[PET-OMat-S (machine-learned potential)] rhombohedral AgNCO (space group R-3), B substituting for N, 1/12 substitution: ΔE_sub = 0.0 eV
[HSE06] tetragonal TaTi4C5 (space group I4/m), neutral vacancy on the C sublattice (next to 2 Ta and 4 Ti), 30-atom simulation cell, with respect to the elemental phases (remark: doubtful: it includes the strain energy of another functional's geometry): formation energy = 0.9 eV
[HSE06] tetragonal Cd2SPo (110) surface (space group I-42d), thickness t = 4.4 Å: electron affinity (EA) = 3.3 eV
[OFR2] tetragonal Ti4Fe (space group I4/m) (remark: doubtful: it includes the strain energy of another functional's geometry): E_f = -0.1 eV per atom
[HSE06] W2GeSi3 (space group P21/m), neutral Si vacancy (site 1 of 3), 24-atom cell, from the pure elements (remark: doubtful: it includes the strain energy of another functional's geometry): formation energy = 2.9 eV
[HSE06] tetragonal bismuth tungstate (Bi2WO6) (space group P42/mnm), F substituting for O (2-fold site), 1/24 substitution (remark: doubtful: it includes the strain energy of another functional's geometry): ΔE_sub = -0.2 eV
[rVV10] rhombohedral CoPt3Se8 (space group R-3m), Pd substituting for Pt, with 16.7% palladium: mean density of states in a window of roughly ±0.4 eV centred on E_F = 0.445 states/eV per atom
[BEEF-vdW] tetragonal LaPd6Te2 (space group I4mm) (remark: doubtful: it includes the strain energy of another functional's geometry): E_f = -0.5 eV per atom